Calculated properties

Within PBEsol on HSE06 geometries, magnesium incorporated on the boron sublattice in c-BN (charge +1, spin 1, about C3v symmetry, nucleus: B with 4 N at 1.53 to 1.57 Å, 1.53 Å from the atom with the most spin, mean of 6 alike) (remark: probably depends on the cell's size) is found to have an a<sub>iso</sub>(¹¹B) of -3.55 MHz, a dipolar hyperfine coupling T of ¹¹B (A∥ = a<sub>iso</sub> + 2T) of 0.49 MHz, a nuclear quadrupole coupling constant of ¹¹B of -0.31 MHz and a net unpaired spin inside the atomic Voronoi polyhedron of 0.003 electrons.